PBEsol predicts that the (0001) surface of FeCu2Al4 [R-3m] (13.2 Å film) has an E_vac − EF of 4.29 eV.
r2SCAN gives a Na atom occupying a Sr lattice site (Na_Sr) in Sr2N2I [P-1, #2] (substitution level 1/12) a lattice constant a of 4.286 Å, a b-axis length of 7.029 Å, a c-axis lattice parameter of 8.137 Å, an average distance from the dopant site to its 5 nearest neighbors of 2.777 Å and a change in average atomic volume of -0.134 %.
PBEsol gives a Co atom occupying an Al lattice site (Co_Al) in K2H2AlOF5 [Cmcm, #63] (substitution level 1/4) (remark: doubtful) a computed widest band gap in the vicinity of the Fermi level of 2.713 eV.
HISS gives the (0001) facet of platinum telluride (Pt2Te) [P6_3/mmc, #194] (4.3 Å thick film) an electronic density of states near the Fermi level (within about 0.2 eV) of 0.503 states/eV per atom.
HSEsol gives the (111) facet of EuPd3 intermetallic [Pm-3m, #221] (7.1 Å thick film) a computed band gap Eg of 0.00 eV.
r2SCAN gives a neutral S-on-Ga antisite (S_Ga) in hafnium gallium sulfide (HfGaS) [P4/nmm, #129] (48-atom supercell) (remark: doubtful) an electronic density of states near the Fermi level (within about 0.4 eV) of 0.240 states/eV per atom.
PET-OMat-S (machine-learned potential) gives Pt2AuZn3 intermetallic [P4/mmm, #123] (remark: without LO-TO splitting) a highest phonon wavenumber at q = 0 (without LO–TO splitting) of 201 cm^-1.
LDA predicts that NaH3Si2O6 [Fdd2, #43] (remark: doubtful: it includes the strain energy of another functional's geometry) has an enthalpy of formation of -2.35 eV atom⁻¹.
r2SCAN+SOC gives the (110) surface of Ta3WMo2 [P4/mmm] (9.0 Å film) a computed band gap Eg of 0.00 eV.
TM gives a neutral Ru-site vacancy (V_Ru) in TiRuZn intermetallic [I4mm, #107] (27-atom supercell) a computed E_LUMO − E_HOMO of 0.000 eV.
optB88-vdW predicts that the (11-20) surface of TiIrGe [P-6m2] (4.2 Å film) (remark: doubtful: it includes the strain energy of another functional's geometry) has a surface energy γ of 1.90 J m-2.
r2SCAN+SOC gives a neutral Zr-site vacancy (V_Zr) (site 4 of 4) in hafnium zirconium niobium nitride (HfZr4Nb2N7) [Cm, #8] (42-atom supercell) an electronic density of states near the Fermi level (within about 0.4 eV) of 0.321 states/eV per atom.